Calculations on a surface N atom (bonded to 3 Ga, and to C of the adsorbate; 0.1 Å below the adsorbate-free surface's top heavy atom) beside intact adsorbed HCOOH on clean GaN(10-10) surface (coverage 1.01 per nm²) with r2SCAN+rVV10 (remark: at best metastable, as a reacted form is lower) yield a length of the shortest nitrogen–gallium bond of 1.91 Å, a maximum N–Ga bond length of 1.98 Å and a N(surface)-C(adsorbate) bond distance of 1.51 Å.

With PBEsol ΔSCF on r2SCAN geometries, we obtain for a Ti atom (bonded to 1 H at 1.82 Å and 3 N at 2.05 to 2.11 Å; bonded to the added H; in the electrode's outer plane that the polarization points towards) at interstitial H (1.8 Å into the orthorhombic Hf0.5Zr0.5O2 from the electrode's outer plane that the polarization points towards) in a stack of o-phase Hf0.5Zr0.5O2 MIM stack with TiN(111) as both electrodes (remark: atoms' shifts narrowly missed their lab check; one small model of the interface; the stack's own moments are left out) a defect-induced shift in the Ti 2p binding energy of the same atom of 0.14 eV, an initial-state component of the Ti 2p CLS vs. the same atom in the defect-free cell of 0.11 eV and a final-state contribution to the Ti 2p core-level shift relative to the same atom without the defect of 0.03 eV.

Calculations on the aqueous reaction NH2OH + SiH3(GeH3) → SiH2(GeH3)(ONH2) + H2 (undissociated molecules at 1 mol/L in pure water, no explicit solvent) with LC-ωPBE-D3(BJ)/SMD//B3LYP-D4 (remark: checked against only a few measurements) yield a ΔG_rxn at 25 °C of -35.4 kJ/mol.

Calculations on a Zn atom (bonded to 4 O at 1.89 to 2.14 Å) in amorphous gallium zinc oxide with an atomic Ga:Zn ratio of 1:1 (defect-free, quenched sample 3) with DFT (r2SCAN) (remark: such values missed their lab check; a learned potential made the glass) yield a zinc-67 quadrupolar coupling C_Q of 18.0 MHz and a quadrupolar asymmetry parameter η_Q of 0.56.

With LC-ωPBE-D3(BJ)/SMD//B3LYP-D4, we obtain for water attack on cluster-modeled Nb2O5 (NbO(OH)2-ONbO(OH)2) with Nb-O bond rupture in aqueous solution (3 further explicit waters, in pure water, hydrolysis) (remark: this method missed its lab check; the metal has fewer neighbors than in many solids, so may react far more easily than its film; the metal may hold too few waters; ωB97M-V's barriers on metals are below measured ones; forms with a further bridge, which can be much lower, were left out) a Gibbs energy of activation at 25 °C taken as the largest increase from the reactants or any preceding minimum of 39.3 kJ/mol and a log10(k_Eyring/s⁻¹) per bond at 25 °C in pure water of 5.9.

Calculations on the band of the Mo-O stretch of O bonded to Ga and Mo (mixed with the Ga-O stretch of O bonded to Ga and Mo; one mode per cell) at the reacting site after the step O-H* + MoO2Cl2 → O-MoO2Cl* + HCl on GaAs(110) passivated with one OH group on every outermost Ga and one H atom on every outermost As (1.4 nm² cell) with rev-vdW-DF2 (remark: the product may have lower forms) yield a harmonic vibrational wavenumber ν̃ of 835 cm-1.

With RPBE on r2SCAN geometries, we obtain for Ru-site Sb in amorphous Ru70Ta30 (mean over sites) (remark: the same calculation in r2SCAN missed its lab check; a learned potential made the glass; only 2 sites gave a value; sites were chosen for an easy hop of the host's atom) an E_a(vacancy hop) − E_a(Ru self-hop), from barrier difference minus vacancy binding of -0.91 eV.

Calculations on P on Si's site near the interface of SiO2 on the polar faces of 4H-SiC (2.3 Å into the amorphous SiO2 from interface 2, the C face, (000-1), of 4H-SiC against SiO2, at a site bonded to 1 C + 3 O, Fermi level at the VBM of 4H-SiC, against black P and Si) with HISS (remark: one site in one model; not checked against measurements) yield a ΔH_f (q = 0) of 4.52 eV and a ΔH_f (q = -1) of 7.19 eV.

With harmonic transition-state theory on r2SCAN+rVV10//rev-vdW-DF2, we obtain for MoO2F2* + Al* → MoO2F* + AlF* on Mo(110) (14.3 Al/nm² precoverage) (1.12 nm² cell) (remark: the same calculation in rev-vdW-DF2 missed its lab check on clean surfaces' barriers; an adsorbed state may be short-lived; it may split as it lands; the path may rise further; only an estimate, as no saddle converged; may be too fast, as any rise to the separated fragments isn't counted; further bonds break past the saddle) a lg(k_f/s⁻¹) at 200 °C, site-normalised, unit coverages of 1.6, a lg(k_f/s⁻¹) at 300 °C, site-normalised, unit coverages of 3.7 and a lg(k_f/s⁻¹) at 400 °C, site-normalised, unit coverages of 5.2.

Calculations on the gas-phase reaction Mo(CO)5 + Si(NH2)4 → MoH(NHSi(NH2)3)(CO)5 (second reactant: a molecular model of an amino group; surface modeled: silicon nitride) with r2SCAN-D4//ωB97X-D3(BJ) (remark: not checked against measurements; the pair has a much lower bound form, so the molecule may stay on the site instead; the path may end in a higher isomer of the product) yield a reaction enthalpy ΔH_r (298 K) of 37.6 kJ/mol.

With DFT (r2SCAN), we obtain for Cr on Ti's site in TiSi2 [Fddd] (remark: not checked against measurements) a dissolution energy of Cr with elemental bulk Cr and Ti as reference states of 1.29 eV.

With HSE06 (partly with r2SCAN force constants) + T-matrix and Boltzmann transport, we obtain for S on Ge's site in diamond-cubic Ge [Fd-3m] (charge +2, no free-carrier scattering, 1e20 defects/cm³) (remark: the same calculation in r2SCAN missed its lab check on dopants that give free carriers; from a small supercell, whose images affect the defect strongly) a phonon thermal conductivity at 200 K of 73.4 W m-1 K-1, a phonon thermal conductivity at 400 K of 38.8 W m-1 K-1 and a phonon thermal conductivity at 600 K of 26.4 W m-1 K-1.

With hybrid DFT (HSE06), we obtain for the Ge_Al–Li_Al pair in w-AlN (charge 0, spin 1/2, about Cs symmetry) a net spin magnetization summed over all Al sites of 0.00 electrons, a net spin magnetization summed over all Ge sites of 0.00 electrons, a net spin magnetization summed over all Li sites of 0.02 electrons and a net spin magnetization summed over all N sites of 0.98 electrons.

With r2SCAN+rVV10, we obtain for one Cs atom on free-standing monolayer 1H-WS2 with a vacancy of one W and three of its S neighbours (cut from the upper face) (remark: not checked against measurements) an energy barrier for penetration through the sheet from above, measured from the landing site of 5.41 eV and a permeation barrier through the sheet from the lower side, relative to the adsorption site where the atom lands of 5.42 eV.

Calculations on Al on the Ta site at the (11-21) twin boundary in WC-type TaN (one solute atom per 0.66 nm²) with DFT (r2SCAN) (remark: not checked against measurements; the host has moments that may be an artifact) yield a Rice-Wang change in cleavage work per impurity atom (negative when embrittling), impurity left in place on cleavage of -1.92 eV, a segregation-induced change in ideal work of fracture per unit area, solute staying at its as-cleaved site of -0.47 J/m2 and a ΔE_seg,surf vs substitutional site in bulk TaN, as-cleaved solute position, negative if bound of -3.35 eV.

With RPBE//r2SCAN+rVV10, we obtain for the reaction O-GaEt2* + OH → O-GaEt(OH)* + Et (ligand's substitution by a radical; following O-H* + GaEt3 → O-GaEt2* + C2H6; the grafted Ga is bonded to one O and one OH of the surface) on (010)-oriented β-Ga2O3 with a hydroxylated surface, 5.8 terminal and 5.8 bridge-bonded OH per nm² (1.37 nm² cell) (remark: not checked against measurements) an energy of reaction between isolated reactants and isolated products of -2.20 eV, an E_rxn at the most stable site found (separated products vs. separated reactants) of -2.67 eV, a reaction energy ΔE, separated reactants → adsorbed products (before desorption) of -2.06 eV and a ΔE_des of the gaseous product of -0.14 eV.